Calculated properties

Cu3O4 in I4_1/amd
functional: PBEsol
density ρ: 5.916 g/cc
nearest-neighbor distance averaged over all atoms: 1.876 angstrom
lattice parameter along the a axis: 5.555 angstrom
average Cu-site bond length (4 nearest neighbors): 1.884 angstrom

VSnSe4 in P-3m1, [1-100]–[0001] shear strain: +2.4%
functional: PBE+D3(BJ)
electronic density of states near the Fermi level (within about 0.2 eV): 0.441 states/eV per atom
spin polarization around the Fermi energy: 69.71 %
maximum local spin moment: 1.330 μB
ΔE vs. the undeformed cell: 0.464 meV per atom
tangential stress: 0.265 GPa